Calculated properties

## Hf2Zr4PtAu3Ni2Al6 in Cm
PBEsol results
volume per atom: 17.1 A^3/atom

## face-centered cubic Ag
AM05 results
remark: doubtful
near-Fermi-level density of states (DOS, window half-width ≈ 0.4 eV): 0.291 states/eV per atom

## Ta2W in I4/mmm, (001) surface, 4.9 Å film
r2SCAN+SOC results
surface energy: 2.94 J m-2

## Rb2CaThSe4 in P2/m, monoclinic, neutral Rb vacancy (site 1 of 2), 32-atom host supercell, chemical potentials taken from the elemental phases
PBEsol results
defect formation enthalpy ΔHf: 3.19 eV

## Au15AgIn4 in P4/mmm, tetragonal, Zn on the In site (site 2 of 2), 1 out of 8
r²SCAN results
ΔE_sub: 0.07 eV

## Ti8Nb in I4/mmm, tetragonal, (0 0 1)-oriented surface, 6.0 Å thick film
r²SCAN results
average nearest-neighbor distance: 2.760 Å
film thickness (nucleus to nucleus): 3.833 Å
min. internuclear distance: 2.728 Å

## Ag3Cu2InSn2 in Pm, monoclinic, Cd on the Ag site (next to 2 Ag, 4 Cu, 2 In and 3 Sn), 1 out of 12
r²SCAN results
near-Fermi-level density of states (DOS, window half-width ≈ 0.4 eV): 0.309 states/eV per atom

## CaBi2S4, neutral Bi vacancy in a sheet, 28-atom host supercell
HISS results
calculated largest gap near EF: 1.769 eV
calculated HOMO-LUMO energy gap ΔEHL: 1.769 eV
M_tot per cell: 1 μ_B
largest local magnetic moment (spin contribution): 0.328 μ_B

## YRh5SnP2 in P4/mmm, tetragonal, Ga on the Sn site, 1 out of 4
PBEsol results
near-Fermi-level density of states (DOS, window half-width ≈ 0.4 eV): 0.474 states/eV per atom

## BeZn4S5 in R3m, rhombohedral, (11-20)-oriented surface, 7.4 Å thick film
r²SCAN results
surface energy: 0.50 J m-2

## Co2Ni4Cu3Pt in C2
PET-OMat-S (machine-learned potential) results
Hill shear modulus: 76.99 GPa
VRH Young's modulus: 202.9 GPa
highest Gamma-point phonon wavenumber of the calculated cell: 276.8 cm^-1
excess enthalpy over a mechanical mixture of Imm2 CoNi2Cu2 and Imm2 CoNi2Pt2: -12.48 meV per atom
polycrystalline Poisson's ratio ν (Hill average): 0.318
polycrystalline longitudinal sound velocity: 5.224 km s⁻¹

## stannite Cu2CdSnS4, Co on the Cu site, 1 out of 8
r2SCAN+rVV10 results
remark: doubtful: the run may have ended in a false, metastable or unconverged electronic or spin state
ΔE_sub: 0.74 eV